Calculated properties

At the HISS level, interstitial O in amorphous In-Ga oxide (In:Ga = 3:1) (at a site where it rests at charge 0 as a peroxide ion, with O bonded to Ga at 2.04 Å, In at 2.14 Å, and O bonded to In at 2.16 Å, In at 2.32 Å, In at 2.40 Å) (remark: a learned potential made the glass; not checked against measurements, and a related check on crystals missed; a single hole may be bound too weakly; one site in one model; includes a lasting rearrangement of the glass) shows a (0/−) acceptor level below the conduction band of 0.24 eV. According to r2SCAN, vacancy-mediated migration of Ag in osmium (Os) (#194) (occupying the Os lattice site, associated with a missing Os atom) has a Bader charge of Ag in the lowest-energy configuration of 0.00 e, an Ag magnetic moment in the lowest-energy configuration of 0 μB, a relaxation volume in the lowest-energy state of -1.9 Å^3 and a closest Ag-Os contact in the lowest-energy structure of 2.68 angstrom. At the ωB97M-V/SMD//B3LYP-D4 level, the BN cluster model B(NH<sub>2</sub>)<sub>2</sub>–NHB(NH<sub>2</sub>)<sub>2</sub> undergoing B–N bond cleavage by acid hydrolysis with H<sub>3</sub>O⁺ (aq) (plus 3 explicit H2O, etchant conc. 1 M, proceeding associatively) (remark: this method missed its lab check) shows a ΔE<sub>elec</sub> of the adduct intermediate Int3 vs. separated reactants of -149.8 kJ/mol, an electronic energy of the fourth transition state (hydrogen transfer) relative to the isolated reactants of -99.5 kJ/mol, an IM4 adduct electronic energy relative to the sum of the isolated reactant energies of -105.8 kJ/mol, a ΔE<sub>elec</sub>(TS5), H transfer, referenced to separated reactants of -104.6 kJ/mol, a ΔE<sub>el</sub>(INT5, adduct) vs. separated reactants of -129.3 kJ/mol and a ΔE<sub>el</sub> of the sixth saddle point vs. separated reactants, B-N breaks of -92.1 kJ/mol. According to ωB97M-V/C-PCM//B3LYP-D4, Si-Si bond breaking in SiH<sub>2</sub>-Si by H2O with NH<sub>3</sub> assistance, edge site, ten-atom Si cage with H termination, (100)-face cluster model, aqueous (microsolvated by 3 additional H2O, c(etchant) = 1 mol/L, direct path without an adduct) (remark: this method missed its lab check) has a ΔG‡ at 25 °C (maximum rise in G from the reactants or any prior minimum) of 79.6 kJ/mol and a log10 of the Eyring rate constant per bond (s⁻¹) at 25 °C and 1 M etchant of -1.2. According to r²SCAN on HSE06 geometries, Ta on Hf's site in HfZrO4 (Pc) (polar orthorhombic phase, Hf and Zr in alternate (001) planes, charge 0, spin 1/2, about C1 symmetry, nucleus: Ta with 7 O at 2.03 to 2.27 Å, part of the defect and with the most spin) (remark: transition-metal guests' couplings missed their lab check; the orbital term is left out, and may be large; the isotropic part lacks core polarization; in a test radical the isotropic part was over 25% off the all-electron value) has a dipolar hyperfine coupling constant of ¹⁸¹Ta (T in A∥ = a<sub>iso</sub> + 2T) of -62.1 MHz. According to DD-r²SCAN, Ta on Ga's site in zinc-blende GaP (F-43m) (net spin 1 μB at charge +1 and 2 μB at charge 0) (remark: such barriers missed their lab check, and real ones can be far lower) has an E<sub>b</sub> (Marcus), hole capture, q = 0 of 0.98 eV. At the rev-vdW-DF2//r²SCAN+rVV10 level, the reaction Si-H* + SiH2(NHtBu)2 → Si-NHtBu* + SiH3(NHtBu) (ligand's swap with surface hydrogen) on 2×1-reconstructed Si(100) surface with each dimer atom capped by a single hydrogen atom (periodic cell with a 1.18 nm² cross section) (remark: not checked against measurements) shows an E<sub>ads</sub> before reaction (negative = bound) of -0.60 eV, a ΔE<sub>rxn</sub> (separated reactants → separated products) of 0.01 eV, a reaction energy ΔE from non-interacting reactants to adsorbed products, desorption not included of -0.43 eV and an energy change on desorption of the product molecule (adsorbed → gas) of 0.43 eV. At the PBEsol on rescaled r²SCAN geometries level, the C–C complex, with each C sitting off-centre in its own Ni vacancy, in nickel monosilicide (NiSi) (#62) (MnP type structure, 96-site supercell, 5.11 Å apart, on lattice sites 4.08 Å apart, sharing no host neighbours, each C beside 4 Si and 1 Ni) (remark: not checked against measurements; may include binding to the vacancy beside C; the interaction reaches far, so further shells and periodic images may matter) shows a pair binding energy (positive when binding is favorable) of 0.156 eV. According to HSE06-D3(BJ), the band of the umbrella of CH3 bonded to N (mixed with the antisymmetric deformation of CH3 bonded to Si; 2 modes per cell) at the reacting site after the step SiMe3(NMe2) → SiMe3* + NMe2* on bare MgO(100) (1.4 nm² cell) (remark: such values missed their lab check in r2SCAN+rVV10; the product may have lower forms) has an intensity-weighted average harmonic wavenumber of 1431 cm⁻¹. At the r²SCAN ΔSCF on r²SCAN+rVV10 geometries level, a surface Ga atom (bonded to 3 As, and to N of the adsorbate; 0.1 Å below the adsorbate-free surface's top heavy atom) beside the adsorbed product of the step NH3 → NH2* + H* (NH3 dissociates at a bond to H) on clean GaAs(110) (adsorbed at a surface density of 0.74 × 10¹⁴ per cm²) (remark: its lab check passed, but had no case like this; the product may have lower forms) shows a Ga 2p3/2 relative binding energy (substrate line set to zero) of -0.29 eV, a Ga 2p3/2 initial-state shift vs. the substrate line of -0.71 eV and a relaxation contribution to the Ga 2p3/2 chemical shift with respect to the substrate peak of 0.42 eV. At the PBEsol level, the band of the bend of OH bonded to two Al (the 3rd highest in wavenumber of 3 such; 4 modes per cell) at the reacting site after the step O-H* + O-MoF5* → (O)2MoF4* + HF (earlier: MoF6 binds at O-H and loses F as HF) on hydroxylated alpha-Al<sub>2</sub>O<sub>3</sub> (0001) carrying 15.3 × 10¹⁴ bridging OH/cm² (lateral cell size 1.4 nm²) (remark: not checked against measurements; the product may have lower forms) shows an IR band intensity per simulation cell (electric field along the surface normal) of 100 km/mol. According to HSE06+D3(BJ)//r²SCAN+rVV10, Ta4 supported on trimethylsilylated α-cristobalite SiO<sub>2</sub>(101) with OSiMe3 and OH surface densities of 2.4 and 2.4 nm⁻², respectively (no reaction with the surface) (remark: the same calculation in r2SCAN+rVV10 missed its lab check; may include a change of the surface itself; an atom lies within the surface; the two forms lie at unlike depths, so it's no preference of shape; rests on an intact structure that is metastable against reacting with the surface; the flat form isn't level) has a relative energy of the upright or heaped isomer with respect to the flat-lying isomer of -0.21 eV. At the r2SCAN level, an In atom (bonded to 5 O; 3.70 Å from the defect) at an O vacancy holding one H (charge +1; as H on metal; the missing O was bonded to 2 In and 2 Zn; nearest metals Zn at 1.9 Å, In at 2.0 Å, Zn at 2.3 Å, In at 2.4 Å and Ga at 3.4 Å) in amorphous phase of InGaZnO<sub>4</sub> (3 K/ps quench) (remark: such values missed their lab check, which had only other elements; a learned potential made the glass) shows a ¹¹⁵In quadrupolar coupling constant C_Q of -254 MHz and an asymmetry parameter η of the electric field gradient tensor of 0.54. According to HISS, a pair made of the H interstitial and a vanadium dopant on a Si site in 4H-silicon carbide (at a hexagonal (h) Si lattice site, total spin moment 2 μB in the 0 charge state and 1 μB in the -1 charge state, a metastable rather than ground state in the 0 charge state) (remark: a lower electronic state was found; such values missed their lab check) has a structural relaxation energy of the q = 0 state from the atomic positions of the q = -1 state of 2.16 eV and a structural relaxation energy of the q = -1 state from the atomic positions of the q = 0 state of 1.34 eV. According to rev-vdW-DF2 with spin-orbit coupling, a bilayer of GaSe-type GaInS2 (S-In-Ga-S from the bottom) on SnS2 in AbC AccA stacking (stacking sequence read from the bottom up, capital letters denote anions, lattice-matched by strain) (remark: not checked against measurements) has a valence band edge E<sub>v</sub> relative to the upper vacuum level (at fractional position 0.28 along the line from Γ to K) of -6.246 eV, a proportion of the valence-band-edge state localised in layer 1 from the bottom of 20 %, a proportion of the valence-band-edge state localised in layer 2 from the bottom of 80 %, a CBM energy at the M point referenced to the top-surface vacuum level of -5.088 eV, a CBM weight on layer 1 from the bottom of 96 % and a CBM weight on layer 2 from the bottom of 4 %. At the HSE06-D3(BJ)//r²SCAN+rVV10 level, the reaction Zr* + 4 F* + CH3OH(g) → Zr vacancy + ZrF3(OCH3)(g) + HF(g) at a top Zr atom (originally bonded to 6 F) on non-crystalline ZrF<sub>4</sub> (lateral cell area of 1.39 nm²) (remark: r2SCAN+rVV10 missed its lab check on which materials etch; one site of one small amorphous model) shows an overall reaction energy, normalised to the number of atoms removed of 3.05 eV. According to r²SCAN-D4/SMD//B3LYP-D4, breaking of the Si–N bond in the SiCN model compound Si(CH<sub>3</sub>)<sub>2</sub>(NH<sub>2</sub>)-NHSiH<sub>3</sub> by HF combined with H<sub>3</sub>PO<sub>4</sub> under aqueous conditions (explicit solvation by 3 extra waters, 1 molar etchant in preassociated form, associative channel) (remark: this method missed its lab check; in ωB97M-V/SMD it lies below a neighboring minimum, so is no barrier from that side) has a TS2 free energy referenced to the free reactants (H-transfer step, T = 25 °C) of -31.4 kJ/mol. At the CCSD(T)//ωB97X-D3(BJ) level, dissociative ionization of gaseous Co(CO)<sub>2</sub>(NO)(NH<sub>3</sub>) by electron impact to give Co(CO)(NO)(NH<sub>3</sub>) + CO⁺ + 2 e⁻ (remark: not checked against measurements; some of this molecule's thresholds have a large triples correction) shows a thermochemical threshold E<sub>th</sub>(0 K) of 15.34 eV. At the HSE06 + transition-state theory with r²SCAN prefactors level, interstitial H in non-crystalline Ga-Zn oxide of metal ratio Ga:Zn = 5:1 (174-atom cell, configuration 5) (remark: a learned potential made the glass; the activation energy is too high, to judge by measurements) shows a trap-limited defect diffusivity at 100 °C as log10(D in cm²/s), E<sub>F</sub> at the CBM, trapping in charge state -1 of -17.1. According to RPBE on rescaled PBEsol geometries, atomic silicon adsorbed on the (111) surface of copper (Cu) (#225) (Si adsorption midway between close-packed steps (type B, triangular microfacet), 3-fold coordinated by terrace Cu, Si–Si spacing 7.6 Å in the step direction, unreconstructed vicinal (332) with 11.7 Å terraces) (remark: not checked against measurements) has a relative energy ΔE with respect to the most favorable terrace site of 0.04 eV. At the harmonic transition-state theory on optB88-vdW//rev-vdW-DF2 level, the reaction Rh(C2H4)2(Cp)* → Rh(C2H4)2* + (Cp)* on Rh(100) (remark: the same calculation in rev-vdW-DF2 missed its lab check on barriers; an adsorbate's ring lies on the surface, and has nearly left its metal; the barrier may be too low, as DFT didn't follow the whole path) shows a log10 k<sub>fwd</sub> (s⁻¹) at 200 °C of 11.4, a log10 k<sub>fwd</sub> (s⁻¹) at 300 °C of 11.6 and a log10 k<sub>fwd</sub> (s⁻¹) at 400 °C of 11.8. According to HSE06, Pca2₁ Hf<sub>0.5</sub>Zr<sub>0.5</sub>O<sub>2</sub> with Y on 6.25% and P on 6.25% of the cation sites (zero external stress, one Hf<sub>14</sub>Zr<sub>14</sub>Y<sub>2</sub>P<sub>2</sub>O<sub>64</sub> SQS supercell, one domain, index 1 for the long axis and 3 for the polar axis, pointing along P relative to fluorite) (remark: not checked against measurements) has a C<sub>44</sub> of 77 GPa, a C<sub>55</sub> of 54 GPa and a C<sub>66</sub> of 87 GPa. According to HSE06, a Ru dopant on a Mo site in 2H-molybdenum disulfide has a classical barrier for nonradiative electron capture in the +1 charge state of 0.85 eV and a peak emission energy E<sub>em</sub> for electron capture at charge +1 (if radiative) of 0.83 eV. At the PBEsol on r²SCAN+rVV10 geometries level, the Ru/o-ZrO<sub>2</sub>/Ru stack in short circuit ((111)-oriented Pca2_1 film, (0001)-oriented metal) (6 cation planes thick, hcp Ru strained to fit the film, abrupt single-domain model, polarization counted from cubic fluorite, with 1/2 O removed for each outermost cation at its top interface) (remark: not checked against measurements; such voltages were far off in lab checks, mostly with the wrong sign) shows a built-in potential V<sub>bi</sub> (n-type Schottky barrier at the top electrode minus that at the bottom, at D = 0) of -0.22 V.